We ran r2SCAN+rVV10 on La₆ScSe₈ (space group Fm3̄m, No. 225) and found that its partial DOS of La 5d states at EF per eV and La atom is 0.68, its partial DOS of La 4f states at EF per eV and La atom is 0.16, its partial DOS of Sc 3d states at EF per eV and Sc atom is 1.62 and its partial DOS of Se 4p states at EF per eV and Se atom is 0.055.

When Sc₅Au₄Sn (space group P4/mmm, No. 123) is calculated with DFT-r2SCAN, the partial DOS of Sc 3d states at EF per eV and Sc atom is 0.95, the partial DOS of Au 5d states at EF per eV and Au atom is 0.095, the partial DOS of Sn 5s states at EF per eV and Sn atom is 0.062 and the partial DOS of Sn 5p states at EF per eV and Sn atom is 0.23.

We ran DFT-r2SCAN on La₂Ge₅ (space group Cmmm, No. 65) and found that its partial DOS of La 5d states at EF per eV and La atom is 0.30, its partial DOS of La 4f states at EF per eV and La atom is 0.068, its partial DOS of Ge 4s states at EF per eV and Ge atom is 0.030 and its partial DOS of Ge 4p states at EF per eV and Ge atom is 0.22.

When V₆W₅Cr (space group Immm, No. 71) is calculated with DFT-r2SCAN, the partial DOS of V 3d states at EF per eV and V atom is 0.74, the partial DOS of W 5d states at EF per eV and W atom is 0.47 and the partial DOS of Cr 3d states at EF per eV and Cr atom is 0.89.

When CaMg₃Ga₂ (space group Immm, No. 71) is calculated with DFT-r2SCAN, the partial DOS of Ca 3d states at EF per eV and Ca atom is 0.31, the partial DOS of Ga 4s states at EF per eV and Ga atom is 0.018 and the partial DOS of Ga 4p states at EF per eV and Ga atom is 0.58.

We ran DFT-r2SCAN on Fe₃Co₂ (space group I4/mmm, No. 139) and found that its partial DOS of Fe 3d states at EF per eV and Fe atom is 0.33 and its partial DOS of Co 3d states at EF per eV and Co atom is 0.13.

When Ti₃RuPd₂ (space group P4/mmm, No. 123) is calculated with DFT-r2SCAN, the partial DOS of Ti 3d states at EF per eV and Ti atom is 0.84, the partial DOS of Ru 4d states at EF per eV and Ru atom is 0.16 and the partial DOS of Pd 4d states at EF per eV and Pd atom is 0.24.

When RaSrN₄ (space group C2, No. 5) is calculated with DFT-r2SCAN, the partial DOS of Ra 6d states at EF per eV and Ra atom is 0.079, the partial DOS of Sr 4d states at EF per eV and Sr atom is 0.059 and the partial DOS of N 2p states at EF per eV and N atom is 0.32.

We ran DFT-r2SCAN on SrNiRhCu (space group R3m, No. 160) and found that its partial DOS of Sr 4d states at EF per eV and Sr atom is 0.096, its partial DOS of Ni 3d states at EF per eV and Ni atom is 0.89, its partial DOS of Rh 4d states at EF per eV and Rh atom is 0.87 and its partial DOS of Cu 3d states at EF per eV and Cu atom is 0.23.

When La2WN3 (space group Immm) is calculated with DFT-r2SCAN, the partial DOS of La 5d states at EF per eV and La atom is 0.37, the partial DOS of La 4f states at EF per eV and La atom is 0.074, the partial DOS of W 5d states at EF per eV and W atom is 0.91 and the partial DOS of N 2p states at EF per eV and N atom is 0.13.

We ran r2SCAN+rVV10 on Ag₂SeBr₅ (space group Cmcm, No. 63) and found that its partial DOS of Ag 4d states at EF per eV and Ag atom is 0.004, its partial DOS of Se 4p states at EF per eV and Se atom is 0.25 and its partial DOS of Br 4p states at EF per eV and Br atom is 0.046.

We ran r2SCAN+rVV10 on SrY₄Te₆ (space group Cmcm, No. 63) and found that its partial DOS of Sr 4d states at EF per eV and Sr atom is 0.070, its partial DOS of Y 4d states at EF per eV and Y atom is 0.74, its partial DOS of Te 5s states at EF per eV and Te atom is 0.003 and its partial DOS of Te 5p states at EF per eV and Te atom is 0.067.

When TaFe₄Ir (space group F4̄3m, No. 216) is calculated with DFT-r2SCAN, the partial DOS of Ta 5d states at EF per eV and Ta atom is 1.14, the partial DOS of Fe 3d states at EF per eV and Fe atom is 0.91 and the partial DOS of Ir 5d states at EF per eV and Ir atom is 1.04.

We ran DFT-r2SCAN on ScTiPt₂ (space group Pmma, No. 51) and found that its partial DOS of Sc 3d states at EF per eV and Sc atom is 0.53, its partial DOS of Ti 3d states at EF per eV and Ti atom is 1.00 and its partial DOS of Pt 5d states at EF per eV and Pt atom is 0.18.

When Li₆PaO₆ (space group R3̄m, No. 166) is calculated with DFT-r2SCAN, the partial DOS of Pa 6d states at EF per eV and Pa atom is 0.008, the partial DOS of Pa 5f states at EF per eV and Pa atom is 0.19 and the partial DOS of O 2p states at EF per eV and O atom is 0.36.

When Ta₂VAu₂ (space group I4/mmm, No. 139) is calculated with DFT-r2SCAN, the partial DOS of Ta 5d states at EF per eV and Ta atom is 0.80, the partial DOS of V 3d states at EF per eV and V atom is 0.96 and the partial DOS of Au 5d states at EF per eV and Au atom is 0.10.